DFT results

Crystal & Space group & Functional & ρ(300 K) [μΩ cm] \\
\hline
CoNi$_3$Si$_8$ & No. 221 & r²SCAN & 7.9 \\
SrMg2Pt & Cmcm & PBEsol + SOC & 22.0 \\